Computed values

When Hf6Sn2B in P-62m is calculated with r²SCAN, the Hf 5d partial density of states at the Fermi level per eV per Hf atom is 0.55, the B 2p partial density of states at the Fermi level per eV per B atom is 0.056, the Sn 5s partial density of states at the Fermi level per eV per Sn atom is 0.005 and the Sn 5p partial density of states at the Fermi level per eV per Sn atom is 0.11.
We ran r²SCAN on YAuGa3 in I4mm and found that its Y 4d partial density of states at the Fermi level per eV per Y atom is 0.33, its Au 5d partial density of states at the Fermi level per eV per Au atom is 0.037, its Ga 4s partial density of states at the Fermi level per eV per Ga atom is 0.019 and its Ga 4p partial density of states at the Fermi level per eV per Ga atom is 0.13.